DFT results

r2SCAN gives BiNbO4 in I41/amd a total magnetic moment per atom of 0.00 μB/atom.
HSE06 gives TlCdBrF2 in P4mm a calculated Eg of 3.84 eV.